We ran r2SCAN on an O vacancy near the interface of Al2O3 on In-terminated InAs(001) (1.1 Å into the amorphous Al2O3 from interface 2, the lower cation-terminated (001) face of InAs against Al2O3, at a site bonded to 2 Al + 1 In) (remark: one site in one model; one charge is only metastable; not converged with the cell's size; the same calculation in HSE06 missed its lab check) and found that its thermodynamic charge-state transition energy (+1/0) from the valence band top of InAs is 0.25 eV.